DFT results

- Ge1 Li4 S6 Si1 (Cm), -1.5% biaxial strain parallel to (001): r²SCAN energy relative to the unstrained cell 2.374 meV/atom, mean in-plane stress, positive in tension -1.200 GPa
- Ag2 O4 Sc1 (I4_1/a), +1.5% uniaxial deformation along [001]: GGA-PBEsol energy relative to the unstrained cell 1.464 meV/atom, uniaxial stress, positive in tension 2.820 GPa
- BeTe (F-43m), +1.2% uniaxial strain along [110]: PET-MAD-S 1.6 (machine-learned potential) energy relative to the unstrained cell 1.005 meV/atom, uniaxial stress, positive in tension 1.151 GPa
- Mg3 Mo1 N4 (Pmn2_1), (010)-plane biaxial strain: +1.5%, cell clamped out of plane: SevenNet-0 (machine-learned potential) energy relative to the unstrained cell 3.992 meV/atom, mean in-plane stress, positive in tension 3.145 GPa
- Cd2 Hg3 S2 Se3 (Cm), -3.6% biaxial strain parallel to (100): MACE-MPA-0 (machine-learned potential) energy relative to the unstrained cell 14.12 meV/atom, mean in-plane stress, positive in tension -2.140 GPa
- C6H8Al2O4 (P-1), [001] axis strained by +2%, remaining dimensions unchanged: rVV10 energy relative to the unstrained cell 0.541 meV/atom, uniaxial stress, positive in tension 0.890 GPa
- La2AsPO8 (I-4), +1% uniaxial strain along [100]: r²SCAN energy relative to the unstrained cell 0.449 meV/atom, uniaxial stress, positive in tension 1.016 GPa
- As1 Ge1 Se1 (Pnna), +0.75% biaxial strain parallel to (001): rev-vdW-DF2 energy relative to the unstrained cell 0.622 meV/atom, mean in-plane stress, positive in tension 0.581 GPa
- In4BAs3Sb2 (Cm), +1% biaxial strain in the (001) plane: r²SCAN energy relative to the unstrained cell 1.671 meV/atom, mean in-plane stress, positive in tension 1.015 GPa
- Mg3 O4 Zn1 (Pmmm), +1% biaxial strain parallel to (100): DFT-LDA energy relative to the unstrained cell 2.212 meV/atom, mean in-plane stress, positive in tension 3.834 GPa
- V4Mn5 (I4/mmm), +1.5% shear strain between [001] and [100]: PET-OMat-S (machine-learned potential) energy relative to the unstrained cell 0.744 meV/atom, shear stress 1.364 GPa
- Br2 K4 O1 (I4/mmm), +1% uniaxial deformation along [110]: vdW-DF-cx energy relative to the unstrained cell 0.237 meV/atom, uniaxial stress, positive in tension 0.241 GPa
- BaCu2O2 (I41/amd), +1.5% biaxial strain in the (110) plane: r²SCAN energy relative to the unstrained cell 2.279 meV/atom, mean in-plane stress, positive in tension 1.528 GPa
- Ag2 As1 Pd5 (I4/mmm), -0.75% biaxial strain parallel to (110): MACE-MPA-0 (machine-learned potential) (remark: doubtful: it relaxed to a cell whose proportions differ from the given one's by over 8%) energy relative to the unstrained cell 0.672 meV/atom, mean in-plane stress, positive in tension -0.859 GPa
- Ge1 Pb1 Si1 (P-3m1), +1.2% biaxial strain parallel to (0001): PET-MAD-S 1.6 (machine-learned potential) energy relative to the unstrained cell 2.414 meV/atom, mean in-plane stress, positive in tension 1.201 GPa
- Ba2TlPCl2 (P-6m2), -2.25% uniaxial strain along [1-100], other dimensions held: rev-vdW-DF2 energy relative to the unstrained cell 2.455 meV/atom, uniaxial stress, positive in tension -0.998 GPa
- Al1 Ga1 Zn8 (C2/m), -1.5% biaxial strain parallel to (001): HISS (remark: doubtful) energy relative to the unstrained cell 3.068 meV/atom
- Mn2Al3Ga3 (C222), -1.2% biaxial strain in the (001) plane: GGA-PBEsol (remark: doubtful) energy relative to the unstrained cell 3.177 meV/atom
- Co6 Cu2 Ir1 Ru6 (Cm), +0.8% uniaxial deformation along [001]: PET-OMat-S (machine-learned potential) (remark: not the ground state) energy relative to the unstrained cell 0.805 meV/atom, uniaxial stress, positive in tension 2.573 GPa
- CSi5 (R32), +1% biaxial strain in the (0001) plane: Tersoff (force field) energy relative to the unstrained cell 2.889 meV/atom, mean in-plane stress, positive in tension 2.885 GPa
- Cd4 O1 S3 (Pmn2_1), -3% uniaxial deformation along [100]: SevenNet-l3i5 (machine-learned potential) energy relative to the unstrained cell 3.096 meV/atom, uniaxial stress, positive in tension -1.397 GPa
- SnTeS4 (P-1), +1% biaxial strain in the (100) plane, other dimensions held: SevenNet-l3i5+D3(BJ) (machine-learned potential) energy relative to the unstrained cell 1.140 meV/atom, mean in-plane stress, positive in tension 0.751 GPa
- Co4 N1 (Pm-3m), +1.5% biaxial strain parallel to (001): SevenNet-l3i5 (machine-learned potential) energy relative to the unstrained cell 3.168 meV/atom, mean in-plane stress, positive in tension 3.353 GPa
- Mg1 O3 V1 (Cmcm), -3% biaxial strain parallel to (010): r²SCAN (remark: doubtful: two programs disagree under PBEsol) energy relative to the unstrained cell 17.47 meV/atom